Computed values

compound  space group  system  functional  remark  result
SnGe5Si2  P3m1  -  rMS-RPBEl  -  density of states within about 0.4 eV of the Fermi energy 0.109 states/eV per atom
YScZn6  P4/mmm, #123  Hg replacing Zn (HgZn) (next to 8 Zn), substituted fraction x = 1/24  r²SCAN  -  density of states within about 0.4 eV of the Fermi energy 0.284 states/eV per atom
TaMo  P4/nmm, #129  neutral vacant Mo site (VMo) (14-fold site), 32-atom simulation cell  HSE  -  density of states within about 0.4 eV of the Fermi energy 0.662 states/eV per atom
BaHf3N4  P63/mmc  -  r²SCAN  -  density of states within about 0.4 eV of the Fermi energy 0.260 states/eV per atom
V2AgS4  Imm2, #44  -  DFT-LDA  -  density of states within about 0.4 eV of the Fermi energy 0.604 states/eV per atom
V3MoB4  Pm, #6  -  r²SCAN  -  density of states within about 0.4 eV of the Fermi energy 0.357 states/eV per atom; G_Hill 236.0 GPa; Young's modulus (Voigt–Reuss–Hill average) 559.6 GPa; mixing enthalpy with respect to Pnma VB and Pnma MoB -17.05 meV atom⁻¹; Poisson's ratio (Voigt–Reuss–Hill average) 0.186; aggregate compressional wave velocity V_P 9.706 km s⁻¹
ScAgGe  P-6m2, #187  -  r²SCAN+SOC  -  density of states within about 0.4 eV of the Fermi energy 0.327 states/eV per atom
SrY2Al9  R-3m, #166  Ba replacing Sr (BaSr), substituted fraction x = 1/4  r²SCAN+SOC  -  density of states within about 0.4 eV of the Fermi energy 0.419 states/eV per atom
BaIr2PdGa4  R-3m, #166  neutral vacant Ga site (VGa) (10-fold site), 32-atom simulation cell  SG4  -  density of states within about 0.4 eV of the Fermi energy 0.419 states/eV per atom
RuSn2  I4/mcm, #140  Pb replacing Ru (PbRu), substituted fraction x = 1/8  r²SCAN  -  density of states within about 0.4 eV of the Fermi energy 0.448 states/eV per atom
Ca2AgAl7  P4mm, #99  neutral antisite Ca on the Al sublattice (CaAl) (site 1 of 5), 40-atom simulation cell  DFT-LDA  -  density of states within about 0.4 eV of the Fermi energy 0.316 states/eV per atom
MgScPtCu  F-43m, #216  -  GAM  -  density of states within about 0.4 eV of the Fermi energy 0.620 states/eV per atom
Sr2MgIr3Sb4  P-4m2  neutral Sr vacancy, 30-atom cell  r²SCAN  -  density of states within about 0.4 eV of the Fermi energy 0.536 states/eV per atom
W2MoAl8  C2/m  In substituting for Al (next to 7 Al and 5 W), 1 in 24  r²SCAN  doubtful: the average over energy may be far from the value at the Fermi level itself, and can even change the other way  density of states within about 0.4 eV of the Fermi energy 0.182 states/eV per atom
La3BiO  R-3m, #166  N replacing O (NO), substituted fraction x = 1/9  HSEsol  -  density of states within about 0.4 eV of the Fermi energy 0.812 states/eV per atom
TiNi2Te3  P21/m  -  r²SCAN  -  density of states within about 0.4 eV of the Fermi energy 0.765 states/eV per atom
ZrTaCo2Ni2  Imm2, #44  -  WC  doubtful: the average over energy may be far from the value at the Fermi level itself, and can even change the other way  density of states within about 0.4 eV of the Fermi energy 1.194 states/eV per atom
Hf2TiNbSi8  C222, #21  neutral vacant Si site (VSi) (next to 2 Hf, 9 Si and 3 Ti), 36-atom simulation cell  r²SCAN+SOC  -  density of states within about 0.4 eV of the Fermi energy 0.346 states/eV per atom
Cu3AsS4  I-42m, #121  Mg replacing Cu (MgCu) (site 1 of 2), substituted fraction x = 1/15  DFT-LDA  -  density of states within about 0.4 eV of the Fermi energy 0.276 states/eV per atom
NbSe2  Cm, #8  -  GFN1-xTB (tight binding)  -  density of states within about 0.4 eV of the Fermi energy 1.049 states/eV per atom
Ta2TiSi3C6  P3m1, #156  N replacing C (NC) (site 5 of 6), substituted fraction x = 1/18  r²SCAN  -  density of states within about 0.4 eV of the Fermi energy 0.286 states/eV per atom
Nb2FeB2  P4/mbm, #127  -  HISS  -  density of states within about 0.4 eV of the Fermi energy 0.204 states/eV per atom; spin polarisation of the electronic states near the Fermi level 0.33 %; maximum local spin moment 2.930 μB
Ga3Al3N5Sb  P3m1, #156  O replacing N (ON) (site 1 of 5), 20% O substitution  LAK  -  density of states within about 0.4 eV of the Fermi energy 0.081 states/eV per atom
Ca2Ru2O7  Imma, #74  -  r²SCAN+D3(BJ)-ATM  -  density of states within about 0.4 eV of the Fermi energy 0.220 states/eV per atom; spin polarisation of the electronic states near the Fermi level 50.77 %; maximum local spin moment 1.752 μB